{"compound": "α-cristobalite SiO₂(101) with a single-silanol density of 4.9 nm⁻²", "system": "band of the Si-O stretch of O bonded to Hf and Si (mixed with the Hf-O stretch of O bonded to Hf and Si; one mode per cell) at the reacting site before the step O-HfI3* + H2S → O-HfI2(SH)* + HI (earlier: HfI4 binds at O-H and loses I as HI), 1.6 nm² cell", "method": "r2SCAN+rVV10", "mean length of the stretching bonds [Å]": 1.622, "Cartesian force constant between the bond's two atoms (along the bond) [eV/Å²]": 22.3, "share of the named motion in the band [%]": 51}
{"compound": "H-saturated Si₀.₅Ge₀.₅(100)-(2×1) with one H per dimerized surface atom", "system": "band of the antisymmetric C-H stretch of CH3 bonded to C (6 modes per cell) at the reacting site after the step Si-H* + Hf(NEtMe)4 → Si-Hf(NEtMe)3* + HNEtMe, 1.2 nm² cell", "method": "rev-vdW-DF2", "remark": "one random arrangement of the alloy; the product may have lower forms", "mean length of the stretching bonds [Å]": 1.102}
{"compound": "4H-SiC(0001), with one OH on each top Si atom", "system": "band of the Si-O stretch of O bonded to Hf and Si (one mode per cell) at the reacting site after the step O-H* + Hf(NMe2)4 → O-Hf(NMe2)3* + HNMe2, 1.0 nm² cell", "method": "r2SCAN+rVV10", "remark": "an idealized termination; the product may have lower forms", "mean length of the stretching bonds [Å]": 1.609, "Cartesian force constant between the bond's two atoms (along the bond) [eV/Å²]": 28.3, "share of the named motion in the band [%]": 59}
{"compound": "β-Si₃N₄(0001) with surface densities of 6.0 nm⁻² for NH₂ and 6.0 nm⁻² for NH", "system": "band of the antisymmetric N-H stretch of weakly hydrogen-bonded NH2 bonded to Hf and Si (the higher in wavenumber of 2 such; one mode per cell) at the reacting site before the step N-HfCl(NH2)2* + NH3 → N-Hf(NH2)3* + HCl (earlier: HfCl4 binds at N-H and loses Cl as HCl, then NH3 replaces the grafted group's Cl with NH2, releasing HCl (twice)), 1.5 nm² cell", "method": "r2SCAN+rVV10", "mean length of the stretching bonds [Å]": 1.011, "Cartesian force constant between the bond's two atoms (along the bond) [eV/Å²]": 41.9, "hydrogen-bond length from H to N [Å]": 2.42}
{"compound": "otherwise hydrogen-terminated Si(111) surface", "system": "band of the antisymmetric B-H stretch of BH2 bonded to Si (one mode per cell) at the reacting site after the step BH3(g) → BH2* + H* (at two neighbouring top atoms (bare Si and bare Si)), 1.2 nm² cell", "method": "rev-vdW-DF2", "remark": "the product may have lower forms", "mean length of the stretching bonds [Å]": 1.202}
{"compound": "bare Rh(111)", "system": "band of the C-H stretch of CH3 bonded to two Rh (the lower in wavenumber of 2 such; one mode per cell) at the reacting site after the step AlMe3 → AlMe2* + Me*, 1.0 nm² cell", "method": "DFT (PBEsol)", "remark": "the product may have lower forms", "mean length of the stretching bonds [Å]": 1.195}
{"compound": "hydroxylated monoclinic HfO2(001), with 7.6 bridging OH per nm²", "system": "band of the O-H stretch of hydrogen-bonded OH bonded to two Hf (one mode per cell) at the reacting site before the step O-H* + O-MoO2Cl* → (O)2MoO2* + HCl (earlier: MoO2Cl2 binds at O-H and loses Cl as HCl), 1.1 nm² cell", "method": "r2SCAN+rVV10", "mean length of the stretching bonds [Å]": 1.002, "Cartesian force constant between the bond's two atoms (along the bond) [eV/Å²]": 32.1, "hydrogen-bond length from H to O [Å]": 1.72}
{"compound": "clean (10-10) facet of wurtzite ZnO", "system": "band of the symmetric Hf-O stretch of O bonded to Hf and three Zn (mixed with the Zn-O stretch of O bonded to Hf and three Zn; one mode per cell) at the reacting site after the step HfCl4 → HfCl3* + Cl*, 1.3 nm² cell", "method": "rev-vdW-DF2", "remark": "the product may have lower forms", "mean length of the stretching bonds [Å]": 2.022}
{"compound": "surface-hydroxylated α-Al₂O₃(0001) with bridge-bonded OH at an areal density of 15.3 nm⁻²", "system": "band of the O-H stretch of hydrogen-bonded OH bonded to two Al and Ru (the higher in wavenumber of 2 such; one mode per cell) at the reacting site after the step O-H* + Ru(EtCp)2 → O-Ru(EtCp)* + EtCpH, 1.4 nm² cell", "method": "r2SCAN+rVV10", "remark": "the product may have lower forms", "mean length of the stretching bonds [Å]": 0.968, "Cartesian force constant between the bond's two atoms (along the bond) [eV/Å²]": 45.1, "hydrogen-bond length from H to O [Å]": 1.94}
{"compound": "adsorbate-free Ru(0001)", "system": "band of the antisymmetric C-H stretch of CH3 bonded to C (2 modes per cell) at the reacting site before the step Et* → CH2=CH2* + H* (earlier: Et is adsorbed alone), 1.0 nm² cell", "method": "DFT (PBEsol)", "mean length of the stretching bonds [Å]": 1.103}
{"compound": "adsorbate-free Mo(110)", "system": "band of the C-O stretch of O bonded to C and two Mo (the lower in wavenumber of 2 such; one mode per cell) at the reacting site after the step CoCp(CO)2 → Co(C5H5)(CO)* + CO*, 1.1 nm² cell", "method": "rev-vdW-DF2", "remark": "the product may have lower forms", "mean length of the stretching bonds [Å]": 1.350}
{"compound": "hydrogen-terminated germanium (111) with one hydrogen atom on every surface atom", "system": "band of the symmetric C-H stretch of CH3 bonded to Si (3 modes per cell) at the reacting site after the step Ge-H* + SiMe3(NMe2) → Ge-SiMe3* + HNMe2, 1.2 nm² cell", "method": "r2SCAN+rVV10", "remark": "the product may have lower forms", "mean length of the stretching bonds [Å]": 1.095, "Cartesian force constant between the bond's two atoms (along the bond) [eV/Å²]": 29.9}